We ran r²SCAN on YZrMn₄Ge₄ (space group P4/mmm) and found that its interband ε2 at 0.5 eV is 49, its interband ε2 at 0.75 eV is 36, its interband ε2 at 1 eV is 32, its interband ε2 at 1.25 eV is 20, its interband ε2 at 1.5 eV is 18 and its interband ε2 at 2 eV is 18.
We ran r²SCAN on Zr₂Ru₅B₂P (space group P4/mbm) and found that its interband ε2 at 0.5 eV is 18, its interband ε2 at 0.75 eV is 12, its interband ε2 at 1 eV is 14, its interband ε2 at 1.25 eV is 12, its interband ε2 at 1.5 eV is 17 and its interband ε2 at 2 eV is 25.